Calculated properties

Compound & Space group & Case & Theory & Remark & Charge-state transition level (1+/0) referenced to the VBM [eV] & Pressure coefficient of ε(+1/0) − E$_{V}$ [meV/GPa] & Pressure coefficient of E$_{C}$ − ε(+1/0) [meV/GPa] \\
\hline
wurtzite gallium mononitride & P6$_{3}$mc, #186 & complex of a Cd atom occupying a Ga lattice site and an As atom occupying a N lattice site (CdGa–AsN), lowest-energy structure taken separately for each charge & DD-r²SCAN & its two charges lie on unlike sites or axes; not checked against measurements & 0.60 & 1 & 36 \\